{"compound": "PICl6", "space_group": "P-421m, no. 113", "system": "pressurized to 8 GPa", "method": "HSE06+D3", "relative change in volume ΔV/V_0 [%]": -31.12}
{"compound": "Zr8SiC3", "space_group": "R-3m, no. 166", "system": "pressurized to 8 GPa", "method": "r²SCAN", "relative change in volume ΔV/V_0 [%]": -6.516}
{"compound": "Ho2CN2O2", "space_group": "P-3m1, no. 164", "system": "pressurized to 20 GPa", "method": "GGA-PBEsol", "relative change in volume ΔV/V_0 [%]": -11.42}
{"compound": "AuAg6", "space_group": "R-3m, no. 166", "system": "pressurized to 10 GPa", "method": "r²SCAN", "relative change in volume ΔV/V_0 [%]": -7.281}
{"compound": "Mo2Ru3", "space_group": "P3m1", "system": "at 12 GPa", "method": "r²SCAN", "relative change in volume ΔV/V_0 [%]": -3.630}
{"compound": "TaWSSe3", "space_group": "P-3m1, no. 164", "system": "pressurized to 8 GPa", "method": "r²SCAN+D3(BJ)", "relative change in volume ΔV/V_0 [%]": -10.67}
{"compound": "NiAg2Cu4", "space_group": "R3m", "system": "at 10 GPa", "method": "r²SCAN", "relative change in volume ΔV/V_0 [%]": -5.798}
{"compound": "Fe6C3N2", "space_group": "R-3m, no. 166", "system": "pressurized to 2 GPa", "method": "r²SCAN", "relative change in volume ΔV/V_0 [%]": -0.875}